Calculated properties

Within DFT-PBEsol, the beryllium iron cobalt silicide BeFeCoSi in #216 is found to have a volume of 9.4 Å³ per atom.
the cesium tantalum chloride Cs₂TaCl₆ in #225 was studied in DFT-PBE, where its density of states within about 0.2 eV of the Fermi level equals 1.010 states/eV per atom.
the lithium indium selenide LiInSe₂ in #33 was studied in DFT (r2SCAN), where its volume equals 26.4 Å³ per atom.
A (010)-oriented surface of silver palladium oxide Ag₂PdO₂ in #71 (6.8 Å thick layer) was studied in DFT (r2SCAN), where its mean distance to the nearest neighbour equals 2.137 Å, its distance between the film's outermost nuclei equals 4.672 Å and its shortest distance between two atoms equals 2.037 Å.
Within DFT (r2SCAN), a (010)-oriented surface of chromium titanium zirconium nitride CrTiZrN₃ in #44 (6.6 Å thick layer) is found to have a density of states within about 0.2 eV of the Fermi level of 0.350 states/eV per atom, a spin polarisation near the Fermi level of 5.70 % and a largest spin moment on one atom of 3.176 μB.
Within DFT-PBEsol, a neutral Ta vacancy (V(Ta)) in tantalum tungsten nitride TaWN₂ in #44 (32-atom simulation cell, with respect to the elemental phases) is found to have a formation energy of 0.22 eV.
Within PET-OMat-S (machine-learned potential), Ti₃MoCo₂ intermetallic in #42 is found to have a volume of 14.3 Å³ per atom.
A neutral Ge vacancy (V(Ge)) in tin germanide Sn₃Ge in #115 (biaxially strained by -1.6% in the (001) plane, cell of 32 atoms) was studied in DFT-PBE, where its mean outward shift of the defect site's first shell of neighbours equals -0.508 Å and its largest shift of a host atom equals 0.528 Å.
Within DFT-PBEsol, Y₂Sc₂InGa₂N₇ in #44 (remark: doubtful) is found to have a mean electronic relative permittivity of 9.973 and a long-wavelength refractive index (mean over directions) of 3.158.
Within DFT (r2SCAN), Ge3Si3C2 in P3m1 is found to have a density of states within about 0.4 eV of the Fermi level of 0.111 states/eV per atom.
Cd5HgS6 in Pm was studied in DFT-PBEsol, where its lattice constant a equals 7.152 Å, its lattice constant b equals 4.133 Å, its lattice constant c equals 10.12 Å, its density equals 5.303 g/cm³, its mean distance to the nearest neighbour equals 2.527 Å and its β of the conventional cell equals 90.03 °.
Within DFT-PBEsol, a (0001)-oriented surface of magnesium platinum oxide Mg₂Pt₃O₈ in #166 (4.8 Å thick layer) is found to have an ionization potential of 4.38 eV.
A sheet of As₂S₃ in #2 (1L) was studied in DFT (LDA), where its electron affinity equals 3.47 eV.
Within AM05, a neutral La vacancy in La2O3 in P6/mmm (under +2% of biaxial strain in the (0001) plane, 30-atom cell) (remark: doubtful: the moment doesn't fit the electron count, so bands are partly filled on this k-mesh) is found to have a net spin moment of the cell of 1.91 μB and a largest spin moment on one atom of 0.126 μB.
F substituting for O in anti-CdCl2-type Cs2O in R-3m (under +2% of biaxial strain in the (0001) plane, 8.33% F) was studied in DFT-PBEsol, where its lattice constant a equals 4.207 Å, its lattice constant c equals 24.60 Å, its mean distance from the doped site to its 6 nearest neighbours equals 2.958 Å and its change in volume per atom equals 21.31 %.
Within DFT-PBEsol, Si2CGe in P3m1 is found to have a lattice constant a of 3.421 Å and a lattice constant c of 5.923 Å.